r²SCAN+rVV10 run on diamond (111) (H-terminated apart from the reacting site), reaction C2H4(g) → C2H4* (addition to dangling bonds; one C atom bonds to the bare site) at a bare C atom, with an H-terminated C neighbour, 0.88 nm² supercell (remark: this method missed its lab check on barriers; a barrierless path may exist) finished: energy barrier measured from the adsorbed state = 0.24 eV, ΔE_TS with reactants at infinite separation as reference = 0.05 eV, reverse activation energy = 0.67 eV, E_a,overall (largest energy increase from any state to a later one) = 0.24 eV